HgAg4F12 [Immm] by r²SCAN → enthalpy of formation -1.28 eV/atom
PtYSr2O6 [Fm-3m] by r²SCAN → enthalpy of formation -2.45 eV/atom
AgSbF6 [Fm-3m] by r²SCAN → enthalpy of formation -2.21 eV/atom
AuGe13Si17P [Pm] by r²SCAN → enthalpy of formation 0.02 eV/atom
KAcPdO3 [C2/m] by r²SCAN → enthalpy of formation -2.14 eV/atom
Sn4CuNi3Sr2 [P-4m2] by r²SCAN → enthalpy of formation -0.39 eV/atom
BiNaGeO4 [Pnma] by r²SCAN → enthalpy of formation -1.71 eV/atom
Ga3ZnSc4 [Pmm2] by r²SCAN → enthalpy of formation -0.59 eV/atom
Ti2CrCoRh2Al2 [P-4m2] by r²SCAN → enthalpy of formation -0.75 eV/atom
C24H8 [Cmc21] by r²SCAN+rVV10 → enthalpy of formation 0.61 eV/atom
AuCo3Zr8 [C222] by r²SCAN → enthalpy of formation -0.21 eV/atom
ZnK2RbCl5 [I4/mcm] by r²SCAN+rVV10 → enthalpy of formation -2.06 eV/atom
PaGaHgCl6 [P-31c] by r²SCAN+rVV10 → enthalpy of formation -1.54 eV/atom
GaNiTa4 [P4/mcc] by r²SCAN → enthalpy of formation -0.29 eV/atom
Au6GaBi [P4/mmm] by r²SCAN → enthalpy of formation -0.02 eV/atom
Al4Ir2RhCa [R-3m] by r²SCAN → enthalpy of formation -0.88 eV/atom
ULiCl5 [C2/c] by r²SCAN+U → enthalpy of formation -2.05 eV/atom
Cu2YF6 [C2/m] by r²SCAN+U → enthalpy of formation -2.81 eV/atom
K2HgCdF6 [P21/c] by r²SCAN → enthalpy of formation -2.44 eV/atom
FeIrCuGa [F-43m] by r²SCAN → enthalpy of formation -0.19 eV/atom
IrZrYO6 [P-31c] by r²SCAN → enthalpy of formation -2.56 eV/atom
PtCaP [P213] by r²SCAN → enthalpy of formation -1.25 eV/atom
CsFe2PdBr8 [P1] by r²SCAN+U+rVV10 → enthalpy of formation -0.82 eV/atom
TiMgCs2Te4 [Fddd] by r²SCAN+rVV10 → enthalpy of formation -1.12 eV/atom